First-principles data

Crystal	Case	Method	Remark	Standard Gibbs energy difference (products − reactants) at 25 °C [kJ mol⁻¹]
aqueous conversion of [Cu(C10H8N2)(H2O)2]⁺ (distorted tetrahedral, singlet, ligand bound by 2 ring N) to [Cu(C10H8N2)(H2O)]⁺ (trigonal planar, singlet, ligand bound by 2 ring N)	balanced by liquid water; ligand, in any protonation state: 2,2′-bipyridine	ωB97M-V/SMD//B3LYP-D4 with no outer waters	not checked against measurements	-6.3
aqueous conversion of [Ce(C3H2O4)3(H2O)2]³⁻ (distorted square antiprismatic, doublet, ligand bound by 6 carboxyl O) to [Ce(C3H2O4)3]³⁻ (octahedral, doublet, ligand bound by 6 carboxyl O)	balanced by liquid water; ligand, in any protonation state: malonate	r²SCAN-D4/SMD//B3LYP-D4 with no outer waters	not checked against measurements; Ce's f orbital was held fixed, which can move it by several kJ/mol	2.0